{"compound": "α-Al2O3", "space_group": "#167", "system": "carbon atom occupying an oxygen lattice site, charge +3, spin 1/2, about C1 symmetry, nucleus: C with 2 O at 1.41 to 1.43 Å and 2 Al at 2.16 to 2.18 Å, part of the defect and with the most spin", "method": "r²SCAN on HSE06 geometries", "integrated spin magnetization in the atom's Voronoi volume [electrons]": 0.615}